{"formula": "Ti2Ta", "sg": "P3m1", "xc": "r2SCAN+rVV10", "remark": "doubtful: this method may have relaxed the cell to another structure than the given one", "density of states within about 0.4 eV of the Fermi level [states/eV per atom]": 1.147}
{"formula": "ordered NiGe0.5Si0.5", "sg": "Pmc2_1, no. 26", "case": "+2.25% shear strain between [001] and [010]", "xc": "DFT (LDA)", "density of states within about 0.2 eV of the Fermi level [states/eV per atom]": 0.270, "energy relative to the unstrained cell [meV/atom]": 2.681, "shear stress [GPa]": 3.094}
{"formula": "PbCdSSe", "sg": "R3m", "case": "+1% uniaxial strain along [0001]", "xc": "MACE-MPA-0 (machine-learned potential)", "volume [Å³ per atom]": 25.3}
{"formula": "TaNbMo2Co8", "sg": "P3m1", "case": "+2% uniaxial strain along [1-100], other dimensions held", "xc": "DFT-PBEsol", "mean distance to the nearest neighbour [Å]": 2.438, "shortest distance from Mo to its first shell of neighbours [Å]": 2.670, "longest distance from Mo to its first shell of neighbours [Å]": 2.870}
{"formula": "intermetallic TiCo2Al2", "sg": "I4/mmm, no. 139", "case": "+1% biaxial strain in the (001) plane", "xc": "DFT-PBE", "density of states within about 0.2 eV of the Fermi level [states/eV per atom]": 0.930, "spin polarisation near the Fermi level [%]": -23.75, "largest spin moment on one atom [μB]": 1.339, "energy relative to the unstrained cell [meV/atom]": 0.823, "mean in-plane stress, positive in tension [GPa]": 0.894}
{"formula": "ordered Hf0.5Zr0.5O2", "sg": "P-4m2, no. 115", "xc": "DFT-PBE", "energy of formation [eV per atom]": -3.45}
{"formula": "Mg2PBr", "sg": "R3m", "xc": "PET-OMat-S+D3(BJ) (machine-learned potential)", "volume [Å³ per atom]": 26.4}
{"formula": "ZrSi2O6", "sg": "C222, no. 21", "case": "-2% uniaxial strain along [100]", "xc": "HSE06@PBE", "calculated band gap [eV]": 6.70}
{"formula": "intermetallic CoFe", "sg": "C2/m, no. 12", "case": "+4.5% uniaxial strain along [010], other dimensions held", "lab value": "unstrained Fe0.5Co0.5 (B2, Pm-3m): ordered moment = 3 μB (for Fe, ordered alloy, approximate value, polarised neutron diffraction)", "xc": "DFT-PBE", "density of states within about 0.2 eV of the Fermi level [states/eV per atom]": 0.875, "spin polarisation near the Fermi level [%]": -66.96, "largest spin moment on one atom [μB]": 2.648, "energy relative to the unstrained cell [meV/atom]": 21.17, "uniaxial stress, positive in tension [GPa]": 12.95}
{"formula": "WMo2ReS8", "sg": "Pmm2", "case": "-1.5% uniaxial strain along [001]", "xc": "PBE+D3(BJ)", "volume [Å³ per atom]": 17.0}
{"formula": "ScTiN2 (scandium titanium nitride)", "sg": "Pmmn, no. 59", "case": "-1% uniaxial strain along [010]", "xc": "DFT-PBE", "density of states within about 0.2 eV of the Fermi level [states/eV per atom]": 0.300, "energy relative to the unstrained cell [meV/atom]": 1.532, "uniaxial stress, positive in tension [GPa]": -4.629}
{"formula": "Rh5Ni", "sg": "P-6m2", "xc": "DFT-PBE", "volume [Å³ per atom]": 13.6}
{"formula": "intermetallic Mg6CuSn", "sg": "Amm2, no. 38", "case": "+2% biaxial strain in the (001) plane", "xc": "CHGNet 0.3.0 (machine-learned potential)", "energy relative to the unstrained cell [meV/atom]": 1.732, "mean in-plane stress, positive in tension [GPa]": 0.684}
{"formula": "3C-silicon carbide", "sg": "F-43m, no. 216", "xc": "DFT-r2SCAN", "energy relative to the Cm structure [meV/atom]": -831.7}
{"formula": "B2 NiMn", "sg": "Pm-3m", "xc": "LAK", "net moment [μB per atom]": 2.46}
{"formula": "lanthanum sesquicarbide (La2C3)", "sg": "I-43d, no. 220", "xc": "DFT-PBEsol", "density of states within about 0.4 eV of the Fermi level [states/eV per atom]": 0.645}
{"formula": "lithium arsenate (Li3AsO4)", "sg": "Pnma, no. 62", "case": "on the lattice of Li3PO4", "xc": "DFT (LDA)", "remark": "doubtful", "hole mass (harmonic mean over directions) [m_e]": 4.445}
{"formula": "ZrHfS4", "sg": "R-3m", "xc": "DFT-r2SCAN", "density [g/cm³]": 5.690, "mean distance to the nearest neighbour [Å]": 2.549, "lattice constant a [Å]": 4.699, "lattice constant c [Å]": 18.22, "mean distance from the Hf site to its 8 nearest neighbours [Å]": 2.696}
{"formula": "B2NP", "sg": "R3m, no. 160", "case": "-1% biaxial strain in the (0001) plane", "xc": "DFT (LDA)", "lowest optical phonon at the zone centre (negative if imaginary) [cm⁻¹]": 294.2}
{"formula": "Nb2CN", "sg": "P4/mmm, no. 123", "xc": "DFT (LDA)", "density of states within about 0.4 eV of the Fermi level [states/eV per atom]": 0.412}
{"formula": "MgZn2S3 (magnesium zinc sulfide)", "sg": "Pmn2_1, no. 31", "xc": "PET-OMAD-S (machine-learned potential)", "volume [Å³ per atom]": 20.3}
{"formula": "Cr2CN", "sg": "P-6m2, no. 187", "case": "+1.2% biaxial strain in the (10-10) plane", "xc": "DFT-PBEsol", "density of states within about 0.2 eV of the Fermi level [states/eV per atom]": 0.474, "energy relative to the unstrained cell [meV/atom]": 6.194, "mean in-plane stress, positive in tension [GPa]": 10.38}
{"formula": "orthorhombic tridymite (silica)", "sg": "C222_1, no. 20", "xc": "DFT-PBEsol", "remark": "doubtful", "hole mass (harmonic mean over directions) [m_e]": 2.306}
{"formula": "CdI2-type magnesium bromide", "lab value": "a = 3.83, c = 6.27 Å (CdI2 type (C6)), density = 3.72 g/cm³ (trigonal)", "xc": "PBE+D3(BJ)", "lattice constant a [Å]": 3.814, "lattice constant c [Å]": 6.263, "density [g/cm³]": 3.875, "mean distance to the nearest neighbour [Å]": 2.670, "shortest distance from Br to its first shell of neighbours [Å]": 2.670, "longest distance from Br to its first shell of neighbours [Å]": 2.670}
{"formula": "fluorite-type platinum dialuminide", "xc": "TPSS", "remark": "without LO-TO splitting", "top optical phonon [cm⁻¹]": 292}
{"formula": "CaH4ZnO4", "case": "free-standing 2D crystal, -1% biaxial strain in its plane", "xc": "rev-vdW-DF2", "energy relative to the unstrained cell [meV/atom]": 0.900, "mean in-plane stress, positive in tension [N/m]": -0.729}
{"formula": "CdSnS2", "sg": "P4/nmm", "case": "at 2 GPa", "xc": "r2SCAN+rVV10", "volume [Å³ per atom]": 22.4}
{"formula": "cesium silver antimony bromide (Cs2AgSbBr6)", "sg": "Fm-3m, no. 225", "case": "on the lattice of Cs2AgSbCl6", "xc": "DFT-PBEsol", "remark": "without LO-TO splitting", "top optical phonon [cm⁻¹]": 223}
{"formula": "LuYSi2O7", "sg": "C2/c, no. 15", "xc": "SevenNet-l3i5 (machine-learned potential)", "remark": "without LO-TO splitting", "top optical phonon [cm⁻¹]": 1060}
{"formula": "ordered Mg0.5Hg0.5Se", "sg": "R3m, no. 160", "case": "+1.6% biaxial strain in the (0001) plane, other dimensions held", "xc": "DFT-PBE", "mean distance to the nearest neighbour [Å]": 2.656, "shortest distance from Se to its first shell of neighbours [Å]": 2.626, "longest distance from Se to its first shell of neighbours [Å]": 2.731}
{"formula": "Cd5Se4Te", "sg": "C2/m", "xc": "DFT-PBEsol", "remark": "doubtful", "density of states within about 0.2 eV of the Fermi level [states/eV per atom]": 0.187}
{"formula": "ordered Mg0.75Zn0.25O", "sg": "Cmmm, no. 65", "xc": "WC", "bulk modulus [GPa]": 161}